Calculated properties

DFT-r2SCAN predicts that Bi₂TiO₅ in Cmc2₁, #36 has an electronic part of the relative permittivity (εel) of 5.20. a calculation of effective masses (r2SCAN on HSE06's structure, without spin-orbit coupling) predicts that InAlP2 in P-4m2 has a DOS effective mass of electrons mde of 0.75 m0, a valence-band DOS effective mass of 1.08 m0, an average hole effective mass of 0.47 m0, a minimum energy separation to the next conduction band for states near the CBM of 0.00 eV, an effective electron mass mn* in the direction of lowest mass of 0.31 m0 and an electron effective mass in the heaviest direction of 0.52 m0.